First-principles data

compound & symmetry & case & theory & remark & result \\
\hline
Sn4Mg3CdO8 & - & free-standing 2D crystal & MACE-MPA-0+D3(BJ) (machine-learned potential) & doubtful: the cell and its end members may not have kept one structure & alloy formation energy referenced to the corresponding SnCdO2 and SnMgO2 sheets -2.937 meV atom⁻¹ \\
BiSbSeTe2 & R3m & sheet, 3 layers & PBE+D3(BJ) & - & ⟨dNN⟩ 2.982 angstrom; geometric thickness (center to center of the outermost atoms) 27.00 angstrom; mean interlayer distance 9.834 angstrom \\
Ga4AlP5 & Imm2 & (100) surface, 3.9 Å film & PBE & - & electron affinity (EA) 3.68 eV \\
CoNi2Si6 & #164 & (10-10)-oriented surface, 9.8 Å film & LDA & doubtful: it includes the strain energy of another functional's geometry & surface formation energy 1.97 J/m² \\
Mg2CdO3 & C2/m & (100) surface, 6.6 Å film & PBEsol & - & ⟨dNN⟩ 2.121 angstrom; z_max − z_min of the slab's atomic positions 4.556 angstrom; smallest interatomic separation 2.030 angstrom \\
RuCuAl4 & #97 & (100)-oriented surface, 9.0 Å film & vdW-DF-cx & - & D(E) averaged from about 0.2 eV below to about 0.2 eV above EF 0.572 states/eV per atom \\
rock salt AgCl & - & (001)-oriented surface, 10.9 Å film & PBEsol & - & ⟨dNN⟩ 2.692 angstrom; z_max − z_min of the slab's atomic positions 8.349 angstrom; smallest interatomic separation 2.666 angstrom \\
Si6Ge3CSn2 & #1 & Sb-on-Ge substitution (next to 1 Ge, 1 Si and 2 Sn), 1 in 12 & LDA & doubtful: it includes the strain energy of another functional's geometry & substitution energy E_sub 0.67 eV \\
AuCu & #59 & (100)-oriented surface, 5.6 Å film & PBE & - & D(E) averaged from about 0.2 eV below to about 0.2 eV above EF 0.280 states/eV per atom \\
Zn2SnSiO6 & #14 & Al-on-Si substitution, 1 in 4 & PBEsol & - & lattice parameter a 5.071 angstrom; b-axis length 5.145 angstrom; unit-cell edge length c 8.994 angstrom; average distance from the dopant site to its 6 nearest neighbors 1.898 angstrom; volume change per atom 1.137 % \\
rutile MgF2 & - & In-on-Mg substitution, 1 in 8 & r2SCAN & doubtful & largest single-site spin moment (m_max) 0.178 Bohr magnetons \\
CoAgAl & #156 & - & MACE-MPA-0 (machine-learned potential) & without LO-TO splitting & top zone-centre optical mode 235 1/cm \\